Formula & Symmetry & Theory & Highest polar longitudinal frequency [cm-1] \\
\hline
Lu2MnS4 & Fd-3m & r2SCAN and HSE06 & 342 \\
RbYbBr$_3$ & Pnma, No. 62 & r2SCAN and r2SCAN+rVV10 & 177 \\